Calculated properties

Within r2SCAN + T-matrix and Boltzmann transport, a substitutional Ti impurity at the C site (Ti_C) in 4H-SiC (4H, C(h) site, q = +2, Ti off-site in an interstitial-vacancy-like geometry, no phonon-carrier scattering, n_def = 1e20 cm⁻³, isotropic average) (remark: this method missed its lab check on dopants that give free carriers; the defect's scattering is probably a little low) is found to have a lattice thermal conductivity at 300 K with a boundary scattering length of 20 nm of 20.5 W/m-K, a lattice thermal conductivity at 300 K with a boundary scattering length of 100 nm of 37.9 W/m-K and a lattice thermal conductivity at 300 K with a boundary scattering length of 1000 nm of 66.2 W/m-K.